Relaxed structures from a DFT study of CH3 adsorbed on Si-terminated tetragonal MoSi2(112) precovered with 9.7 CO per nm²

They can include metastable forms and reference structures, such as a clean host or a free molecule. Learned potentials proposed many of the starting structures, and made any amorphous part.

A slab (C13H3Mo24O12Si60), relaxed in rev-vdW-DF2 with the first 48 atoms held:
112
Lattice="12.8556 0 0 -3.222 9.6417 0 0 0 25" pbc="T T F"
Si 3.178 3.18 6
Si 9.606 3.18 6
Si -0.039 6.394 6
Si 6.389 6.394 6
Si 3.172 9.608 6
Si 9.6 9.608 6
Si 5.609 2.397 6.673
Si 12.036 2.397 6.673
Si 2.392 5.611 6.673
Si 8.82 5.611 6.673
Si -0.825 8.825 6.673
Si 5.603 8.825 6.673
Mo 1.581 1.583 7.321
Mo 8.009 1.583 7.321
Mo 4.793 4.797 7.321
Mo 11.22 4.797 7.321
Mo 1.576 8.011 7.321
Mo 8.004 8.011 7.321
Si 3.982 0.769 7.968
Si 10.41 0.769 7.968
Si 0.765 3.983 7.968
Si 7.193 3.983 7.968
Si 3.977 7.197 7.968
Si 10.404 7.197 7.968
Si 3.196 3.199 8.641
Si 9.624 3.199 8.641
Si -0.02 6.413 8.641
Si 6.407 6.413 8.641
Si 3.191 9.627 8.641
Si 9.619 9.627 8.641
Mo 5.597 2.385 9.289
Mo 12.024 2.385 9.289
Mo 2.38 5.599 9.289
Mo 8.808 5.599 9.289
Mo -0.836 8.813 9.289
Mo 5.591 8.813 9.289
Si 1.57 1.571 9.937
Si 7.997 1.571 9.937
Si 4.781 4.785 9.937
Si 11.209 4.785 9.937
Si 1.564 7.999 9.937
Si 7.992 7.999 9.937
Si 4 0.787 10.609
Si 10.428 0.787 10.609
Si 0.784 4.001 10.609
Si 7.212 4.001 10.609
Si 3.995 7.215 10.609
Si 10.423 7.215 10.609
Mo 3.229 3.173 11.313
Mo 9.593 3.17 11.323
Mo -0.043 6.431 11.332
Mo 6.393 6.417 11.295
Mo 3.157 9.612 11.33
Mo 9.626 9.62 11.271
Si 5.524 8.902 11.813
Si 5.62 2.385 11.933
Si 2.384 5.597 11.919
Si 8.846 5.561 11.913
Si -0.823 8.815 11.947
Si 12.012 2.385 11.964
Si 8.178 8.009 12.425
Si 4.846 4.817 12.564
Si 1.577 1.595 12.65
Si 8.038 1.595 12.691
Si -1.608 4.82 12.68
Si 1.559 7.994 12.67
Mo 0.799 4.003 13.111
Mo 10.398 0.693 13.216
Mo 7.257 4.059 13.334
Mo -2.421 7.254 13.298
Mo 4.006 0.817 13.363
Mo 3.964 7.144 13.381
Si 12.764 0.061 13.8
Si 3.158 3.199 13.828
Si 6.304 7.87 13.816
Si 3.175 9.558 13.846
Si 9.86 3.1 13.884
Si 0.075 6.294 13.921
Si 8.102 6.317 14.377
Si 5.624 2.607 14.62
Si -1.039 9.085 14.643
Si 2.468 5.326 14.676
Si 0.022 2.381 14.806
Si 5.585 5.49 14.886
C 10.131 0.412 15.213
C 8.046 3.777 15.184
C 10.475 6.458 15.159
C 3.71 7.672 15.311
C 4.072 0.737 15.377
C 6.743 1.218 15.399
C 0.025 7.68 15.459
C 11.185 3.047 15.602
C 5.075 3.891 16.003
C 7.084 6.381 16.062
O 10.518 6.008 16.232
C 1.27 0.142 16.275
O 8.237 3.694 16.337
O 10.066 0.246 16.357
O 7.303 1.014 16.424
C 0.917 1.661 16.416
O 3.641 7.912 16.447
O 4.128 0.736 16.543
C 2.292 5.241 16.543
O 0.3 7.51 16.606
O 10.872 3.234 16.719
H 1.955 4.229 16.809
H 1.532 5.955 16.882
H 3.22 5.453 17.085
O -2.404 8.986 17.064
O 4.845 3.763 17.168
O 7.093 6.778 17.176
O 1.113 2.26 17.445

A slab (C13H3Mo24O12Si60), relaxed in rev-vdW-DF2 with the first 48 atoms held:
112
Lattice="12.8556 0 0 -3.222 9.6417 0 0 0 25" pbc="T T F"
Si 3.178 3.18 6
Si 9.606 3.18 6
Si -0.039 6.394 6
Si 6.389 6.394 6
Si 3.172 9.608 6
Si 9.6 9.608 6
Si 5.609 2.397 6.673
Si 12.036 2.397 6.673
Si 2.392 5.611 6.673
Si 8.82 5.611 6.673
Si -0.825 8.825 6.673
Si 5.603 8.825 6.673
Mo 1.581 1.583 7.321
Mo 8.009 1.583 7.321
Mo 4.793 4.797 7.321
Mo 11.22 4.797 7.321
Mo 1.576 8.011 7.321
Mo 8.004 8.011 7.321
Si 3.982 0.769 7.968
Si 10.41 0.769 7.968
Si 0.765 3.983 7.968
Si 7.193 3.983 7.968
Si 3.977 7.197 7.968
Si 10.404 7.197 7.968
Si 3.196 3.199 8.641
Si 9.624 3.199 8.641
Si -0.02 6.413 8.641
Si 6.407 6.413 8.641
Si 3.191 9.627 8.641
Si 9.619 9.627 8.641
Mo 5.597 2.385 9.289
Mo 12.024 2.385 9.289
Mo 2.38 5.599 9.289
Mo 8.808 5.599 9.289
Mo -0.836 8.813 9.289
Mo 5.591 8.813 9.289
Si 1.57 1.571 9.937
Si 7.997 1.571 9.937
Si 4.781 4.785 9.937
Si 11.209 4.785 9.937
Si 1.564 7.999 9.937
Si 7.992 7.999 9.937
Si 4 0.787 10.609
Si 10.428 0.787 10.609
Si 0.784 4.001 10.609
Si 7.212 4.001 10.609
Si 3.995 7.215 10.609
Si 10.423 7.215 10.609
Mo 3.206 3.18 11.319
Mo 9.617 3.167 11.269
Mo -0.018 6.43 11.269
Mo 6.389 6.417 11.305
Mo 3.171 9.626 11.323
Mo 9.603 9.62 11.31
Si 2.418 5.592 11.848
Si 5.604 2.417 11.905
Si 12.016 2.368 11.926
Si -0.826 8.834 11.873
Si 8.839 5.603 11.951
Si 5.576 8.788 12.002
Si 1.539 1.574 12.618
Si 8.052 1.565 12.627
Si 11.239 4.819 12.563
Si 8.041 8.027 12.559
Si 1.531 8.054 12.633
Si 4.742 4.768 12.841
Mo 0.756 4.005 13.111
Mo -2.374 7.214 13.121
Mo 7.308 3.954 13.191
Mo 3.988 0.824 13.325
Mo 10.421 0.879 13.356
Mo 3.84 7.232 13.38
Si 9.654 3.374 13.794
Si 6.675 6.298 13.807
Si -0.171 6.355 13.807
Si 6.367 0.029 13.877
Si 2.873 3.181 13.96
Si -3.027 9.504 13.951
Si 1.986 5.819 14.368
Si 5.617 2.641 14.453
Si -0.557 2.469 14.612
Si -0.817 8.753 14.591
C 4.332 3.959 14.786
C 9.694 6.728 14.905
Si 6.996 8.462 14.873
C 9.515 1.252 15.084
C 7.574 4.122 15.177
C 3.616 1.183 15.259
C 11.026 3.733 15.323
C 3.365 7.789 15.251
C 8.523 9.417 15.276
Si 5.084 6.338 15.452
C 6.357 1.342 15.619
O 4.424 4.839 15.884
O 9.26 6.549 15.963
O 9.148 1.462 16.173
C 1.637 5.595 16.217
C -0.165 1.64 16.334
O 7.683 4.196 16.335
O 10.918 4.401 16.3
O 2.835 8.019 16.297
O 3.455 1.417 16.395
O 11.974 0.423 16.474
C 5.898 7.766 16.457
C -0.762 8.395 16.454
H -1.162 7.388 16.642
O 6.477 1.031 16.748
H 0.269 8.454 16.83
H -1.368 9.123 17.015
O 0.471 2.092 17.242
O 1.305 5.361 17.285
O 5.926 8.169 17.577

A slab (C13H3Mo24O12Si60), relaxed in rev-vdW-DF2 with the first 48 atoms held:
112
Lattice="12.8556 0 0 -3.222 9.6417 0 0 0 25" pbc="T T F"
Si 3.178 3.18 6
Si 9.606 3.18 6
Si -0.039 6.394 6
Si 6.389 6.394 6
Si 3.172 9.608 6
Si 9.6 9.608 6
Si 5.609 2.397 6.673
Si 12.036 2.397 6.673
Si 2.392 5.611 6.673
Si 8.82 5.611 6.673
Si -0.825 8.825 6.673
Si 5.603 8.825 6.673
Mo 1.581 1.583 7.321
Mo 8.009 1.583 7.321
Mo 4.793 4.797 7.321
Mo 11.22 4.797 7.321
Mo 1.576 8.011 7.321
Mo 8.004 8.011 7.321
Si 3.982 0.769 7.968
Si 10.41 0.769 7.968
Si 0.765 3.983 7.968
Si 7.193 3.983 7.968
Si 3.977 7.197 7.968
Si 10.404 7.197 7.968
Si 3.196 3.199 8.641
Si 9.624 3.199 8.641
Si -0.02 6.413 8.641
Si 6.407 6.413 8.641
Si 3.191 9.627 8.641
Si 9.619 9.627 8.641
Mo 5.597 2.385 9.289
Mo 12.024 2.385 9.289
Mo 2.38 5.599 9.289
Mo 8.808 5.599 9.289
Mo -0.836 8.813 9.289
Mo 5.591 8.813 9.289
Si 1.57 1.571 9.937
Si 7.997 1.571 9.937
Si 4.781 4.785 9.937
Si 11.209 4.785 9.937
Si 1.564 7.999 9.937
Si 7.992 7.999 9.937
Si 4 0.787 10.609
Si 10.428 0.787 10.609
Si 0.784 4.001 10.609
Si 7.212 4.001 10.609
Si 3.995 7.215 10.609
Si 10.423 7.215 10.609
Mo 3.207 3.172 11.311
Mo 9.595 3.177 11.308
Mo -0.045 6.419 11.279
Mo 6.421 6.417 11.33
Mo 3.166 9.627 11.324
Mo 9.617 9.624 11.299
Si 8.907 5.542 11.794
Si -0.842 8.822 11.82
Si 5.592 2.394 11.921
Si 12.023 2.385 11.903
Si 2.384 5.583 11.902
Si 5.524 8.776 12.071
Si 7.951 8.248 12.433
Si 4.799 4.827 12.612
Si 11.242 4.804 12.631
Si 1.558 1.594 12.661
Si 8.017 1.581 12.653
Si 1.567 7.999 12.666
Mo 0.763 4.01 13.119
Mo 10.417 7.179 13.229
Mo 3.988 0.795 13.332
Mo 10.415 0.87 13.323
Mo 7.236 4.015 13.343
Mo 3.914 7.164 13.315
Si -0.084 6.373 13.798
Si 7.869 6.388 13.784
Si 9.641 3.308 13.855
Si 3.161 9.592 13.878
Si 2.968 3.305 13.989
Si -3.091 9.573 14.04
Si -0.784 8.746 14.379
Si 5.553 2.544 14.512
Si -0.52 2.393 14.553
Si 2.058 5.796 14.611
Si 5.485 5.851 14.868
Si 7.139 8.415 14.944
C 9.571 1.039 15.13
C 10.005 6.605 15.104
C 4.268 3.657 15.222
C 3.85 7.815 15.21
C 3.579 1.059 15.271
C 7.577 3.95 15.328
C 10.967 3.453 15.476
C 6.345 1.214 15.616
C 8.775 9.135 15.699
O 4.649 4.775 15.896
O 9.162 1.192 16.217
O 9.828 6.355 16.23
C 6.342 7.056 16.186
C -0.658 8.263 16.182
C 0.354 2.146 16.315
O 3.373 1.117 16.426
O 3.791 8.016 16.367
O 7.749 3.941 16.477
C 1.812 5.686 16.485
O 10.786 3.881 16.567
O 6.423 0.887 16.746
H 0.794 5.307 16.665
O 9.053 9.493 16.822
H 2.536 4.997 16.942
H 1.923 6.66 16.979
O 0.758 2.508 17.319
O 6.615 6.915 17.337
O -0.65 7.904 17.271

A slab (C13H3Mo24O12Si60), relaxed in rev-vdW-DF2 with the first 48 atoms held:
112
Lattice="12.8556 0 0 -3.222 9.6417 0 0 0 25" pbc="T T F"
Si 3.178 3.18 6
Si 9.606 3.18 6
Si -0.039 6.394 6
Si 6.389 6.394 6
Si 3.172 9.608 6
Si 9.6 9.608 6
Si 5.609 2.397 6.673
Si 12.036 2.397 6.673
Si 2.392 5.611 6.673
Si 8.82 5.611 6.673
Si -0.825 8.825 6.673
Si 5.603 8.825 6.673
Mo 1.581 1.583 7.321
Mo 8.009 1.583 7.321
Mo 4.793 4.797 7.321
Mo 11.22 4.797 7.321
Mo 1.576 8.011 7.321
Mo 8.004 8.011 7.321
Si 3.982 0.769 7.968
Si 10.41 0.769 7.968
Si 0.765 3.983 7.968
Si 7.193 3.983 7.968
Si 3.977 7.197 7.968
Si 10.404 7.197 7.968
Si 3.196 3.199 8.641
Si 9.624 3.199 8.641
Si -0.02 6.413 8.641
Si 6.407 6.413 8.641
Si 3.191 9.627 8.641
Si 9.619 9.627 8.641
Mo 5.597 2.385 9.289
Mo 12.024 2.385 9.289
Mo 2.38 5.599 9.289
Mo 8.808 5.599 9.289
Mo -0.836 8.813 9.289
Mo 5.591 8.813 9.289
Si 1.57 1.571 9.937
Si 7.997 1.571 9.937
Si 4.781 4.785 9.937
Si 11.209 4.785 9.937
Si 1.564 7.999 9.937
Si 7.992 7.999 9.937
Si 4 0.787 10.609
Si 10.428 0.787 10.609
Si 0.784 4.001 10.609
Si 7.212 4.001 10.609
Si 3.995 7.215 10.609
Si 10.423 7.215 10.609
Mo 3.177 3.185 11.342
Mo 9.611 3.169 11.294
Mo -0.039 6.399 11.317
Mo 6.401 6.403 11.281
Mo 3.164 9.614 11.341
Mo 9.615 9.637 11.269
Si 8.905 5.527 11.802
Si 5.602 2.402 11.926
Si 12.016 2.4 11.9
Si 2.39 5.595 11.916
Si -0.854 8.806 11.857
Si 5.536 8.819 11.896
Si 7.993 8.203 12.381
Si 1.565 1.583 12.609
Si 4.825 4.841 12.631
Si 8.033 1.591 12.674
Si 11.199 4.808 12.729
Si 1.563 8.002 12.695
Mo 10.412 0.804 13.299
Mo 7.248 4.014 13.337
Mo 10.36 7.234 13.294
Mo 4.003 0.802 13.36
Mo 0.817 4.001 13.37
Mo 4.035 7.223 13.399
Si -0.139 6.439 13.846
Si 7.857 6.389 13.785
Si 9.683 3.26 13.893
Si 3.18 9.629 13.881
Si 3.129 3.204 13.954
Si 6.301 8.217 14.322
Si 9.519 9.541 14.257
Si -0.992 8.985 14.438
Si -0.644 2.234 14.453
Si 5.592 2.56 14.544
Si 2.017 6.053 14.651
Si 5.556 5.756 14.916
C 9.93 6.609 15.149
C 9.928 0.774 15.246
C 1.086 3.532 15.299
C 4.282 3.61 15.31
C 7.667 3.97 15.31
C 3.856 7.866 15.291
C 3.882 0.88 15.36
C 6.606 1.271 15.521
C 11.031 3.294 15.588
O 4.644 4.761 15.951
C 6.434 7.201 16.027
C -0.707 8.237 16.12
C 9.537 9.548 16.163
O 9.761 6.309 16.264
O 9.769 0.826 16.401
O 1.254 3.23 16.422
O 3.834 8.109 16.436
O 3.849 0.878 16.529
O 7.858 3.96 16.458
C 1.815 6.097 16.536
O 7.023 1.082 16.611
O 10.938 3.779 16.656
H 0.854 5.638 16.803
H 1.816 7.133 16.893
H 2.629 5.558 17.042
O 6.952 7.274 17.096
O -0.792 7.887 17.218
O 9.532 9.58 17.314

A slab (C12Mo24O12Si60), relaxed in rev-vdW-DF2 with the first 48 atoms held:
108
Lattice="12.8556 0 0 -3.222 9.6417 0 0 0 25" pbc="T T F"
Si 3.178 3.18 6
Si 9.606 3.18 6
Si -0.039 6.394 6
Si 6.389 6.394 6
Si 3.172 9.608 6
Si 9.6 9.608 6
Si 5.609 2.397 6.673
Si 12.036 2.397 6.673
Si 2.392 5.611 6.673
Si 8.82 5.611 6.673
Si -0.825 8.825 6.673
Si 5.603 8.825 6.673
Mo 1.581 1.583 7.321
Mo 8.009 1.583 7.321
Mo 4.793 4.797 7.321
Mo 11.22 4.797 7.321
Mo 1.576 8.011 7.321
Mo 8.004 8.011 7.321
Si 3.982 0.769 7.968
Si 10.41 0.769 7.968
Si 0.765 3.983 7.968
Si 7.193 3.983 7.968
Si 3.977 7.197 7.968
Si 10.404 7.197 7.968
Si 3.196 3.199 8.641
Si 9.624 3.199 8.641
Si -0.02 6.413 8.641
Si 6.407 6.413 8.641
Si 3.191 9.627 8.641
Si 9.619 9.627 8.641
Mo 5.597 2.385 9.289
Mo 12.024 2.385 9.289
Mo 2.38 5.599 9.289
Mo 8.808 5.599 9.289
Mo -0.836 8.813 9.289
Mo 5.591 8.813 9.289
Si 1.57 1.571 9.937
Si 7.997 1.571 9.937
Si 4.781 4.785 9.937
Si 11.209 4.785 9.937
Si 1.564 7.999 9.937
Si 7.992 7.999 9.937
Si 4 0.787 10.609
Si 10.428 0.787 10.609
Si 0.784 4.001 10.609
Si 7.212 4.001 10.609
Si 3.995 7.215 10.609
Si 10.423 7.215 10.609
Mo 3.178 3.184 11.338
Mo 9.614 3.172 11.298
Mo -0.05 6.398 11.287
Mo 6.411 6.398 11.286
Mo 3.163 9.621 11.334
Mo 9.616 9.636 11.275
Si 8.901 5.531 11.809
Si 5.595 2.405 11.937
Si 12.018 2.401 11.905
Si -0.848 8.801 11.868
Si 5.535 8.811 11.906
Si 2.381 5.599 12.004
Si 7.993 8.202 12.386
Si 1.575 1.582 12.607
Si 4.82 4.846 12.643
Si 8.046 1.593 12.657
Si 11.205 4.815 12.711
Si 1.57 7.98 12.681
Mo 10.416 0.797 13.301
Mo 0.793 4.003 13.329
Mo 7.252 4.01 13.328
Mo 10.365 7.238 13.289
Mo 4.003 0.792 13.356
Mo 4.065 7.248 13.363
Si -0.108 6.44 13.82
Si 7.823 6.39 13.791
Si 9.682 3.239 13.875
Si 3.187 9.602 13.855
Si 3.098 3.18 13.965
Si 6.265 8.235 14.343
Si 9.515 9.508 14.276
Si -0.591 2.216 14.447
Si -0.987 8.987 14.463
Si 5.591 2.552 14.551
Si 2.025 6.022 14.752
Si 5.542 5.774 14.932
C 9.955 6.591 15.145
C 9.997 0.752 15.264
C 4.272 3.616 15.297
C 1.054 3.818 15.339
C 7.661 3.959 15.304
C 3.693 7.694 15.309
C 3.921 0.841 15.361
C 6.654 1.238 15.456
C 11.065 3.268 15.575
O 4.618 4.766 15.942
C -0.507 8.059 16.033
C 6.387 7.229 16.055
C 9.657 9.44 16.18
O 9.795 6.283 16.256
O 9.884 0.8 16.424
O 3.608 7.953 16.447
O 3.9 0.839 16.529
O 7.126 1.029 16.524
O 1.141 3.603 16.486
O 7.856 3.947 16.451
O 10.921 3.727 16.645
O 6.885 7.316 17.131
O -0.511 7.643 17.11
O 9.676 9.447 17.331
